Simulation summary

We ran DFT (r2SCAN) on fluorine incorporated in place of oxygen in an amorphous oxide of In, Ga and Zn in the atomic ratio 3:2:1 (O position with an original first shell of Ga at 1.82 Å, Zn at 1.88 Å and In at 2.14 Å, E$_C$ − E$_F$ = 0, w.r.t. ½F$_2$ and ½O$_2$) (remark: a learned potential made the glass; not checked against measurements; one site in one model) and found that its defect formation energy, q = +1 is -1.14 eV.
When SiH$_3$SiH$_2$SiH$_2$* on Si-terminated CoSi$_2$(111) is calculated with rev-vdW-DF2 (remark: this method missed its lab check; a pose with a barely broken bond is lower; some starts fell apart, so it may be short-lived), the energy of formation from SiH$_4$(g) and H$_2$(g) is -1.04 eV.
When Co(CH$_3$C(O)CHC(CH$_2$)O) adsorbed on Co/Si-terminated CoSi(100) is calculated with rev-vdW-DF2 (remark: this method missed its lab check), the ΔE$_{form}$ (ref. Co(s), CH$_4$(g), H$_2$O(g), H$_2$(g)) is 4.64 eV.
We ran RPBE//rev-vdW-DF2 on Ni(CO)$_3$ on Ni/Si-terminated NiSi(111) (remark: the same calculation in rev-vdW-DF2 missed its lab check; some starts fell apart, so it may be short-lived) and found that its ΔE$_{form}$ (ref. Ni(s), CH$_4$(g), H$_2$O(g), H$_2$(g)) is 5.65 eV.
We ran DD-PBE0 on F on O's site in amorphous In-Ga-Zn oxide (In:Ga:Zn = 5:1:6) (at an O site originally bonded to In at 2.03 Å, Zn at 2.05 Å, In at 2.09 Å, Zn at 2.44 Å, Fermi level at the conduction band minimum, against ½F2 and ½O2) (remark: a learned potential made the glass; not checked against measurements; one site in one model) and found that its defect formation energy, q = +1 is -1.16 eV and its defect formation energy, q = -1 is 0.17 eV.
We ran r2SCAN+rVV10//rev-vdW-DF2 on CH$_3$N adspecies on the Si termination of tetragonal WSi$_2$(112) (remark: the same calculation in rev-vdW-DF2 missed its lab check) and found that its formation energy w.r.t. CH$_4$(g) + NH$_3$(g) + H$_2$(g) is 0.36 eV.
When CH$_3$CH(C)NC(CH$_3$)NCH(CH)CH$_3$/Co(0001) is calculated with r2SCAN+rVV10//rev-vdW-DF2 (remark: the same calculation in rev-vdW-DF2 missed its lab check; its magnetic state may differ from rev-vdW-DF2's), the formation energy w.r.t. CH$_4$(g) + NH$_3$(g) + H$_2$(g) is 8.98 eV.
We ran optB88-vdW//rev-vdW-DF2 on NH2NH adsorbed on Mo(110) precovered with 5.3 Br per nm² (1.12 nm² cell) (remark: the same calculation in rev-vdW-DF2 missed its lab check on clean surfaces; the layer rearranges into a higher form than its reference, and a lower one may exist) and found that its energy of formation from NH$_3$(g) and H$_2$(g) is 0.10 eV and its weakening of adsorption relative to the clean surface (positive if weaker) is 0.50 eV.
We ran RPBE//rev-vdW-DF2 on CH$_2$NCH$_2$ adsorbed on Ni-terminated δ-Ni$_2$Si(100) (axes b < a < c) (remark: the same calculation in rev-vdW-DF2 missed its lab check) and found that its formation energy w.r.t. CH$_4$(g) + NH$_3$(g) + H$_2$(g) is 3.29 eV.
We ran RPBE//rev-vdW-DF2 on Ti(NH$_3$)F on N/Ti-terminated TiN(100) (remark: the same calculation in rev-vdW-DF2 missed its lab check) and found that its ΔE$_{form}$ (ref. Ti(s), HF(g), NH$_3$(g), H$_2$(g)) is -0.87 eV.
We ran DD-PBE0 on interstitial O in amorphous In-Zn-O with an In/Zn atomic ratio of 1/3 (at a site where it rests at charge 0 as a peroxide ion, with O bonded to Zn at 2.06 Å, Zn at 2.06 Å, In at 2.40 Å, and O bonded to Zn at 1.96 Å, Zn at 2.16 Å, Zn at 2.24 Å, Fermi level at the conduction band minimum, against ½O2) (remark: a learned potential made the glass; not checked against measurements, and a related check on crystals missed; one site in one model; includes a lasting rearrangement of the glass) and found that its defect formation energy, q = -2 is -1.20 eV.
We ran HISS on interstitial H near the Si$_4$O$_5$N$_2$/Si(001) interface (1.3 Å into the Si from interface 1, bonded to 1 Si at charge +1, bonded to 1 Si at charge -1, Fermi level at the VBM of Si, against H2 molecules) (remark: one site in one model; a lower state of another sort isn't counted; not checked against measurements) and found that its formation energy (q = 0) is 1.09 eV.